Simulation summary

- B-Ta$_{2}$O$_{5}$ (C2/c, no. 15), cadmium substitutional on tantalum (CdTa): r2SCAN with HSE06 band edges highest stable charge 3 e, lowest stable charge -3 e